Computed values

Formula, Case, Functional, Remark, Spin-spin contribution to the zero-field splitting D [MHz], Magnitude of the zero-field splitting parameter E (spin-spin contribution only) [MHz]
4H-carborundum, "silicon vacancy (V_{Si}), 4H phase, -2 charge state, spin-1 state, on the Si k site, near-Cs symmetry", r²SCAN on HSE06 geometries, such values missed their lab check; not fully relaxed; not corrected for spin contamination, 1947, 164